## amorphous Al₂O₃ with 7.2 OH groups/nm², N atom (bonded to 2 C and Si) of intact adsorbed SiH2(NMe2)2, coverage 0.90 per nm²
r²SCAN ΔSCF on r²SCAN+rVV10 geometries results
remark: its lab check passed, but had no case like this; one small patch, and a learned potential made the glass; the surface is metastable, as it has a lower form
N 1s XPS peak position on a binding-energy scale zeroed at the adsorbate-free surface's vacuum level and calibrated with one measured line: 404.35 eV

## amorphous In-Ga-Zn oxide (In:Ga:Zn = 5:1:6), Zn atom (bonded to 4 O; 3.26 Å from the defect) at an O vacancy (charge +2; the missing O was bonded to 2 In and 1 Ga; nearest metals In at 2.2 Å, Ga at 2.5 Å, Zn at 3.2 Å, Zn at 3.3 Å and In at 3.3 Å)
HSE06 on r²SCAN geometries results
remark: such values missed their lab check; a learned potential made the glass; includes a lasting rearrangement of the glass
QCC C_Q for Zn-67: -16.2 MHz

## overall reaction NbI₅(g) + (13/2) SiH₂I₂(g) = NbSi₂(s) + (9/2) SiI₄(g) + (13/2) H₂(g)
rev-vdW-DF2 results
remark: this method missed its lab check, putting depositions too far uphill
electronic contribution to the reaction energy: -2.06 eV
reaction free energy at 200 °C with each gas at 1 bar: -3.36 eV
reaction free energy at 300 °C with each gas at 1 bar: -3.58 eV
reaction free energy at 400 °C with each gas at 1 bar: -3.82 eV

## (2×2) phase of fcc-site O on Ir(111) at 1/4 ML coverage, Cl atom (in Cl5W; bonded to W; Cl-W 2.25 Å; one of 2 alike) of reacted WCl6 (split into Cl5W (on Ir and O) and Cl (on Ir)), coverage 0.98 per nm²
RPBE ΔSCF on r²SCAN+rVV10 geometries results
remark: its lab check passed, but had no case like this; other products may be lower
E_B(Cl 2p3/2) (E_F = 0, calibrated to one experimental line): 198.10 eV

## zincblende Si₀.₅Ge₀.₅, (V_Si–Ga_Si) defect complex, an ordered alloy, in its lowest form at each charge
DD-r²SCAN results
remark: not checked against measurements
Ω_rel at q = 0: -7.9 Å^3
minimum dE_f/dε over defect orientations for biaxial tensile strain in the (001) plane, charge state 0: 18 meV/%
largest (most positive or least negative) strain derivative of the formation energy among defect orientations, (001) biaxial tension, q = 0: 128 meV/%
minimum ∂E_form/∂ε over orientations, uniaxial tension along [110] with lateral relaxation, charge state 0: -18 meV/%
strain derivative of the defect formation energy for uniaxial stress along [110] (tensile strain positive), charge state 0, maximum over defect orientations: 120 meV/%

## NiSi in Pnma, MnP-type structure, axes b < a < c, in tension along [100], other stresses relaxed
PBEsol results
remark: not checked against measurements; not well converged with the k-mesh, so an early peak may not be real
engineering tensile strain at peak stress: 3.8 %

## non-crystalline In-Ga oxide of metal composition In:Ga = 1:1, In atom (with a share of the trapped electrons; neighbours O at 2.15, 2.23, 2.31, 2.48, 2.56 and 2.58 Å; nearest metal In at 2.87 Å; 3.04 Å from the defect) at interstitial H (charge -1; as a hydroxyl; nearest metals In at 2.7 Å, In at 2.7 Å, Ga at 2.9 Å, In at 3.0 Å and In at 3.0 Å)
LAK ΔSCF on r²SCAN geometries results
remark: not checked against measurements; a learned potential made the glass; metals trap two of the electrons, and in HSE06 such forms are almost never as stable as charge +1; without the cell's charged background, about 0.2 eV higher per unit of positive charge
In 3d BE shift vs. mean In BE of the defect-free film: -0.36 eV

## bare W(110), reaction Zr(NMe2)4 → C8H23N4Zr* + H* (by C-H scission; Zr(NMe2)4 = tetrakis(dimethylamido)zirconium) at a full inhibitor layer of bis(dimethylamino)dimethylsilane (bound by SiMe2(NMe2)2 → SiC4H12N* + C2H6N*; 1.3 per nm²), 1.48 nm² cell
rev-vdW-DF2//r²SCAN+rVV10 results
remark: not checked against measurements
transition-state energy relative to the separated reactants: 0.93 eV
activation barrier from the adsorbed state: 1.60 eV
increase in TS energy caused by the inhibitor, relative to the uninhibited surface, each at its best site: 4.14 eV

## aqueous reaction H3PO4 + H4O4Si2 (SMILES O[Si]1(O)O[SiH2]O1) → Si(OH)2(OSiH2OH)(OP(O)(OH)2), undissociated molecules at 1 mol/L in pure water, no explicit solvent
LC-ωPBE-D3(BJ)/SMD//B3LYP-D4 results
remark: checked against only a few measurements
ΔG at 25 °C: -85.6 kJ mol⁻¹

## one Ga interstitial in carbon-doped oxide (SiCOH) with one in four bridges being CH₂, Fermi level at mid-gap
r2SCAN results
remark: not checked against measurements; the glass is a bond-switching model
minimum-energy charge state q: 1 e

## an isolated pair of neutral Sr and I atoms, lowest electronic state found, head-on collision, by centre-of-mass energy
scalar-relativistic ωB97M-V results
remark: not checked against measurements
distance of closest approach at 1 eV: 2.236 angstrom
distance of closest approach at 3 eV: 2.132 angstrom
distance of closest approach at 10 eV: 1.915 angstrom
distance of closest approach at 30 eV: 1.625 angstrom
distance of closest approach at 100 eV: 1.267 angstrom
distance of closest approach at 300 eV: 0.965 angstrom

## Si-O acid hydrolysis of Si(CH₃)₃-OSi(CH₃)₃ by H₃O⁺(aq), 3 further explicit waters, etchant at 1 mol/L, direct path with no adduct
ωB97M-V/C-PCM//B3LYP-D4 results
remark: this method missed its lab check; the change with temperature is unreliable; a structure keeps a stray imaginary mode; probably too high, as the hydronium must stay beside the bond
log10 of the pseudo-first-order Eyring rate constant per bond in s⁻¹ at 80 °C and 1 mol/L etchant: -1.3
log10 of the pseudo-first-order Eyring rate constant per bond in s⁻¹ at 160 °C and 1 mol/L etchant: -0.2